Computed values

HSE06 on r2SCAN geometries run on a-InGaO (In:Ga = 1:1), O atom (bonded to 3 Ga at 1.84 to 2.07 Å), pristine, quenched model 1 (remark: such values missed their lab check; a learned potential made the glass) finished: ¹⁷O NMR quadrupolar coupling parameter C_Q = 4.81 MHz